{"formula": "BaPtWO6", "sg": "P312", "xc": "r2SCAN", "remark": "without LO-TO splitting", "top optical phonon [cm⁻¹]": 762}